Computed values

Au<sub>3</sub>PdSr<sub>6</sub> (P2<sub>1</sub>/m, No. 11) by r²SCAN → states at the Fermi level per eV per atom of its element (Sr 4d) 0.69, states at the Fermi level per eV per atom of its element (Pd 4d) 0.12, states at the Fermi level per eV per atom of its element (Au 5d) 0.042